BEEF-vdW predicts that ordered Si<sub>0.5</sub>Ge<sub>0.5</sub> [Fmmm, orthorhombic] (external pressure of 3 GPa) has a volume of 22.4 Å3/atom.

HSE06 gives SrB<sub>2</sub>PtO<sub>6</sub> [R-3, rhombohedral] a calculated minimum vertical band gap of 4.227 eV.

MACE-MPA-0 (machine-learned potential) predicts that MgPdYGe<sub>2</sub> [I-4m2, tetragonal] has a lowest zone-centre optic mode frequency (negative when imaginary) of 68.38 cm^-1.

GGA-PBEsol predicts that Ir<sub>2</sub>BaO<sub>6</sub> [P-31m, trigonal] has a formation energy of -1.34 eV/atom.

r²SCAN predicts that Sc<sub>6</sub>Zn<sub>2</sub>O [Fm-3m, cubic] (lattice fixed to that of Mg<sub>2</sub>Sc<sub>6</sub>O) has an average DOS within approximately ±0.2 eV of the Fermi level of 0.964 states/eV per atom.

GGA-PBEsol predicts that chalcopyrite GaAgS<sub>2</sub> (-1.5% equibiaxial strain in (110)) has a strain energy per atom of 3.366 meV/atom and an average in-plane normal stress (+ tensile, − compressive) of -1.717 GPa.

PBEsol+D3(BJ) gives Ag<sub>2</sub>CaSe<sub>2</sub> [P-3m1, trigonal] a volume of 21.6 Å3/atom.

MS2 predicts that SnMgO<sub>2</sub> [I4mm, tetragonal] (+1% equibiaxial strain in (100)) has a calculated minimum vertical band gap of 2.276 eV.

LDA predicts that CuNi<sub>7</sub> [Fm-3m, cubic] (lattice fixed to that of Pd<sub>7</sub>Cu) (remark: doubtful) has an average DOS within approximately ±0.2 eV of the Fermi level of 2.051 states/eV per atom.

PET-OMat-S+D3(BJ) (machine-learned potential) gives S [Cmcm, orthorhombic] a lowest zone-centre optic mode frequency (negative when imaginary) of 60.83 cm^-1.

LDA gives CdCN<sub>2</sub> [R-3m, rhombohedral] ([11-20], [1-100] shear strain component = +3.6%) a strain energy per atom of 1.605 meV/atom and a shear stress τ of 1.142 GPa.

SCAN+rVV10 gives BiLaO<sub>2</sub>Te [I4mm, tetragonal] an average electron effective mass of 0.18 m₀.

GGA-PBEsol gives ordered LaW<sub>2</sub>Si<sub>0.5</sub>Ge<sub>1.5</sub>C [I4mm, tetragonal] (under uniaxial strain of -0.8% in the [110] direction) a lowest zone-centre optic mode frequency (negative when imaginary) of 90.37 cm^-1.

GGA-PBEsol gives Na2Pb2S3 [C2/m] (+1.5% uniaxial strain along [001]) (remark: without LO-TO splitting) a highest Γ-point phonon frequency of 247 cm^-1.

WC predicts that LiCdSb [P63mc] has a formation energy of -0.35 eV/atom.

EAM (force field) gives Al<sub>2</sub>PdAgTa<sub>2</sub> [C2/m, monoclinic] (remark: doubtful: it relaxed to a cell whose proportions differ from the given one's by over 8%) a volume of 17.1 Å3/atom.

GGA-PBEsol gives ordered Mg<sub>0.5</sub>Zn<sub>0.5</sub>PtO<sub>3</sub> [R3, rhombohedral] (remark: doubtful) a total (electronic + ionic) dielectric constant of 13.5.

GGA-PBEsol predicts that V<sub>2</sub>MgO<sub>6</sub> [C2/m, monoclinic] (+0.8% equibiaxial strain in (001)) (remark: doubtful: this method may have relaxed the cell to another structure than the given one) has a total (electronic + ionic) dielectric constant of 12.1.

r²SCAN gives VZr2 [P6/mmm] a formation energy of 0.21 eV/atom.

HSE06 predicts that Sn<sub>8</sub>PtZn<sub>3</sub> [Pm-3m, cubic] has a volume of 24.5 Å3/atom.

GGA-PBEsol gives CoLaGe<sub>3</sub> [I4mm, tetragonal] a lowest zone-centre optic mode frequency (negative when imaginary) of 111.9 cm^-1.

WC predicts that Pd<sub>2</sub>MgCaSi<sub>2</sub> [P-3m1, trigonal] (remark: doubtful: it includes the strain energy of another functional's geometry) has a formation energy of -0.69 eV/atom.

r²SCAN gives K<sub>3</sub>Rb<sub>3</sub>TeS<sub>2</sub>Se<sub>3</sub> [R3, rhombohedral] a lowest zone-centre optic mode frequency (negative when imaginary) of 43.77 cm^-1.

GAM gives Ga<sub>2</sub>Ta<sub>3</sub>B<sub>2</sub> [Immm, orthorhombic] (remark: doubtful: the cell and its end members may not have kept one structure) an energy of mixing ΔE<sub>mix</sub> (reference states: Ta<sub>3</sub>B<sub>4</sub> and Ta<sub>3</sub>Ga<sub>4</sub>, both in space group Immm) of 372.8 meV/atom.